Simulation summary

MACE-MPA-0 (machine-learned potential) predicts that Nb2Mo5 [C2/m, no. 12] has a bulk modulus of 288 GPa.

GGA-PBEsol gives Al2SSeTe [Cm] a bulk modulus of 29 GPa.

SevenNet-0+D3(BJ) (machine-learned potential) predicts that LaLu2TaO7 [Cmcm, no. 63] has a bulk modulus of 163 GPa.

r2SCAN meta-GGA predicts that half-Heusler LiInSn [F-43m, no. 216] has a bulk modulus of 40 GPa.

MACE-MPA-0 (machine-learned potential) gives La2SbTe [Imma, no. 74] a bulk modulus of 51 GPa.

PET-OMat-S (machine-learned potential) predicts that GeSi7C2 [Imm2] has a bulk modulus of 108 GPa.

GGA-PBEsol gives Li2Nb2Se3S [P3m1] a bulk modulus of 78 GPa.

PET-MAD-S 1.6 (machine-learned potential) gives Cd4Cu3 [I4/mmm] a bulk modulus of 82 GPa.